Calculated properties

DFT (PBEsol) predicts that Ta incorporated on the Mn sublattice in Heusler MnCo2Si (1 in every 8 substituted) has a lattice parameter a of 5.599 Å, a doped-site bond distance d_avg, averaged over the 8 nearest neighbours of 2.447 Å and an atomic volume change ΔΩ/Ω0 of 2.148 %.
DFT (PBEsol) gives the (10-10) surface of IrAlF6 (iridium aluminum fluoride) in No. 148 (thickness t = 7.1 Å) a valence band maximum below the vacuum level of 6.76 eV.
DFT-LDA gives neutral S on the Mo site in Sn2WMo2S10 (tin tungsten molybdenum sulfide) in No. 1 (30-atom supercell, elemental reference states) (remark: doubtful: it includes the strain energy of another functional's geometry) a defect formation energy of 4.56 eV.
DFT (PBEsol) predicts that Sr2AgO2Br in No. 166 has a volume of 22.5 Å^3/atom.
HSE06 hybrid DFT gives K4NaLiP2 in C2/m a calculated Eg of 1.17 eV.
r2SCAN meta-GGA predicts that Sr2MgCu3As4 (strontium magnesium copper arsenide) in No. 115 has a lattice parameter a of 4.346 Å and a lattice constant c of 10.41 Å.
HSE06 hybrid DFT predicts that a neutral Al-on-Ti antisite in TiMoAlN in P-3m1 (32-atom cell) has a density of states within about 0.4 eV of the Fermi energy of 0.443 states/eV per atom.
r2SCAN+SOC predicts that Na incorporated on the Al sublattice in purple plague (gold dialuminide) in No. 225 (1 in every 32 substituted) (remark: doubtful) has a density of states within about 0.4 eV of the Fermi energy of 0.313 states/eV per atom.